DFT results

PBEsol predicts that Mo3Ti8Ge4C9 (space group R-3m, No. 166) has a formation energy per atom of -0.63 eV/atom.
r²SCAN predicts that a BeTe(110) slab (space group F-43m, No. 216) has an ionization potential of 5.49 eV.
r²SCAN gives a FeSi-type AlPt(100) slab a workfunction of 4.48 eV.
r2SCAN+D4 gives VSc6Te7I7 (space group R32, No. 155) an energy barrier for interlayer sliding of 0.21 meV/Å² and a sliding energy barrier (higher value if there are two interlayer gaps) of 0.26 meV/Å².
r²SCAN gives Rh3As2Se4 (space group Pbca, No. 61) a rigidity modulus of 73 GPa and an elastic modulus (E) of 186 GPa.
r²SCAN predicts that Ni4MgY (space group F-43m, No. 216) (remark: the magnetic order is undecided) has a site magnetic moment (max.) of 0.16 Bohr magnetons, a saturation magnetic polarisation Js of 0.07 T, a magnitude of the spin polarisation of the Fermi-level density of states of 27 % and an energy of the lowest non-ferromagnetic order relative to the ferromagnetic state of 1 meV per magnetic atom.
r2SCAN+U+rVV10 gives a CrH3F6(3-1-21) slab (space group R-3, No. 148) (remark: may be polar) an E_surf of 0.60 J m⁻².
r²SCAN predicts that SnIr18Ni8 (space group Immm, No. 71) has a bulk elastic modulus of 318 GPa.
r²SCAN gives an Al2Nb3Sc2Si2(101) slab (space group Pnma, No. 62) (remark: on (101), C next to Nb and Sc, H to Nb) a r2SCAN activation energy for CH4 dissociation from the gas phase of 0.34 eV, a CH4 dissociation barrier relative to the adsorbed molecule at the r2SCAN level of 0.63 eV and a TS energy for CH4 bond scission calculated with the r2SCAN meta-GGA of 0.34 eV.
r²SCAN predicts that SrPbAl4O14B4 (space group P-1, No. 2) has an energy relative to the most stable decomposition products of 81 meV atom⁻¹.
r2SCAN+rVV10 predicts that Sc5Te4Se4 (space group P-1, No. 2) has a crystallographic density Dx of 4.94 g cm⁻³, an energy relative to the most stable decomposition products of 90 meV atom⁻¹, a cohesive energy of the solid of 4.79 eV/atom and a N(EF) of 0.11 per eV per atom.
r2SCAN+U ΔSCF, scaled to measurement predicts that ThBaO3 (space group Pnma, No. 62) has an est. first 4f-to-5d transition energy of Ce(III) in absorption of 3.86 eV.
r2SCAN+U gives Ti2NaCl6 (space group C2/m, No. 12) a crystallographic density Dx of 2.55 g cm⁻³ and an energy relative to the most stable decomposition products of -12 meV atom⁻¹.
PBEsol gives Hf3UC4 (space group Pm-3m, No. 221) a crystallographic density Dx of 13.21 g cm⁻³, an energy relative to the most stable decomposition products of 63 meV atom⁻¹ and a N(EF) of 0.78 per eV per atom.
r²SCAN gives Ta4AsS (space group P4mm) a surface energy weighted by Wulff facet area fractions of 0.51 J m⁻², an area fraction of the dominant facet family in the Wulff shape of 81 %, a flatness of the equilibrium crystal habit of 8.05, an equilibrium crystal shape (ECS) elongation of 1 and a sphericity Ψ of the equilibrium particle shape of 0.49.
r²SCAN gives ScCo3Si2 (space group Imma) (no spin) a mean atomic volume of 12.6 Å^3/atom.
r²SCAN gives TiCdLi2O4 (space group I-42m, No. 121) a crystallographic density Dx of 4.16 g cm⁻³, an energy relative to the most stable decomposition products of 59 meV atom⁻¹ and a cohesive energy of the solid of 4.93 eV/atom.
PBEsol gives PtBiSe (space group P2_13, No. 198) a bulk elastic modulus of 107 GPa.
r²SCAN predicts that NdLaO3 (space group R3c, No. 161) has a rigidity modulus of 47 GPa and an elastic modulus (E) of 124 GPa.
r²SCAN predicts that VSiN3 (space group P-3m1, No. 164) has a formation energy per atom of -0.92 eV/atom.
r²SCAN predicts that Ru2Fe3Si3 (space group P6_3/mcm, No. 193) has a magnetic moment per atom of 0.00 Bohr magnetons per atom.
r2SCAN+U predicts that Ti15AlO32 (space group C2, No. 5) (remark: the magnetic order is undecided) has a site magnetic moment (max.) of 0.33 Bohr magnetons, a saturation magnetic polarisation Js of 0.02 T and an energy of the lowest non-ferromagnetic order relative to the ferromagnetic state of 0.0 meV per magnetic atom.
r²SCAN predicts that YTbSb2 (space group P4/mmm, No. 123) has a mean atomic volume of 30.0 Å^3/atom.
band alignment in G0W0 (on r2SCAN's bands) gives an AlGa2P3HCl(001) slab (space group C2/m, No. 12) a G0W0 ionization potential of 8.03 eV and a one-shot GW electron affinity at the most stable facet of 5.36 eV.
r²SCAN gives Bi3Ti10O5 (space group C2/m, No. 12) a magnetic moment per atom of 0.00 Bohr magnetons per atom.
r²SCAN predicts that a Ba2TlSbO6(111) slab (space group C2/m, No. 12) has an E_surf of 1.01 J m⁻².
r2SCAN+rVV10 gives Bi2Ni5Ta (space group I4/mmm, No. 139) a magnetic moment per atom of 0.00 Bohr magnetons per atom.
r2SCAN+rVV10 gives a HgAgZr4Hf2(110) slab (space group Pmmm, No. 47) an E_surf of 2.15 J m⁻².
r2SCAN+U gives Mg3Ge3V2O12 (space group R3, No. 146) a crystallographic density Dx of 4.94 g cm⁻³ and an energy relative to the most stable decomposition products of 42 meV atom⁻¹.
r2SCANh gives SiC (space group P2_1, No. 4) a calculated smallest direct gap of 3.38 eV, a crystallographic density Dx of 3.21 g cm⁻³ and an energy relative to the most stable decomposition products of 40 meV atom⁻¹. In experiments on SiC (3C, F-43m), the smallest direct gap is 6.0 eV (298 K). In experiments on SiC (4H, P63mc), the density is 3.22 g/cm³ (298 K, from lattice parameters).
an optimally tuned hybrid (PBE-based, with a spin-orbit correction) predicts that BaGe2O5 (space group Cmce) has a calculated smallest vertical gap minus fundamental gap at the optimally tuned hybrid level of 0.00 eV.
r²SCAN gives Pt4Re3 (space group P6_3/m, No. 176) a crystallographic density Dx of 21.34 g cm⁻³, an energy relative to the most stable decomposition products of 64 meV atom⁻¹, a cohesive energy of the solid of 6.60 eV/atom and a N(EF) of 0.72 per eV per atom.